formula & symmetry & case & theory & result & measured \\
\hline
2H-AlP & - & - & DFT (PBEsol) & length of lattice vector a 3.859 Å; lattice parameter c 6.336 Å; ρ 2.355 g/cm^3; mean nearest-neighbour (NN) spacing 2.365 Å & AlP (cubic, F-43m): density 2.4 g/cm³ (300 K) \\
InGa5As5Sb & P3m1 & +2.4% biaxial strain in the (0001) plane & r2SCAN meta-GGA & length of lattice vector a 4.200 Å; lattice parameter c 20.19 Å; ρ 5.166 g/cm^3; mean nearest-neighbour (NN) spacing 2.505 Å; smallest first-neighbour distance of indium 2.608 Å; longest In bond length in the first coordination shell 2.653 Å & - \\
lanthanum iodide (LaI$_2$) & - & 2D sheet & DFT (PBEsol) & length of lattice vector a 3.877 Å; mean nearest-neighbour (NN) spacing 3.317 Å; distance between the outermost atomic planes 3.735 Å & - \\
K4SnO4 & P-1 & - & DFT (PBEsol) & length of lattice vector a 6.487 Å; unit cell dimension b 6.489 Å; lattice parameter c 9.749 Å; ρ 3.140 g/cm^3; mean nearest-neighbour (NN) spacing 2.282 Å; smallest first-neighbour distance of tin 1.971 Å & density 3.12 g/cm³ \\